DFT results

crystal, case, theory, force pulling the fragment of 1 Al and 1 Cl back (at 6.78 fs) [eV/Å], force pulling the fragment of 1 Al and 1 Cl back (at 13.74 fs) [eV/Å], force pulling the fragment of 1 Al and 1 Cl back (at 21.14 fs) [eV/Å], force pulling the fragment of 1 Al and 1 Cl back (at 30.76 fs) [eV/Å], force pulling the fragment of 1 Al and 1 Cl back (at 41.26 fs) [eV/Å], force pulling the fragment of 1 Al and 1 Cl back (at 53.26 fs) [eV/Å]
"chlorinated α-Al2O3(0001), with 5.1 terminal Cl and 5.1 bridging OH per nm²", "recoil ejection of AlCl from the surface, kick along the outward normal to the group fragment of 1 Al and 1 Cl as a whole, which has 3 Al-O bonds to the surface and whose Al lies 2.09 Å below the highest atom, 1.37 nm² cell at 0 K, one trajectory after a recoil of 20.64 eV", r²SCAN molecular dynamics, 6.40, 7.80, 7.39, 4.48, 2.21, 1.02